First-principles data

V3CP (Pnma), (001) surface by r2SCAN -> surface energy 2.17 J/m^2
Ti5NiN (Pnma) by r2SCAN -> volume 14.5 Å³/atom